Calculated properties

We ran DFT-PBEsol on tetragonal (P42/nmc) Hf0.75Zr0.25O2 with Si on 3.12% of the cation sites (stress-free, one quasi-random Hf23Zr8SiO64 cell) (remark: the same calculation in r2SCAN+rVV10 missed its lab check; the tetragonal cell is distorted, and is tetragonal only on average) and found that its energy relative to the polar orthorhombic Pca2_1 phase is 13.9 meV per formula unit.
We ran r2SCAN+rVV10 on Co on Mo's site beside O on S's site in free-standing monolayer 2H-MoS2 (remark: not checked against measurements) and found that its formation energy when neutral (from hcp Co, O2 gas, bcc Mo and α-S) is 2.61 eV.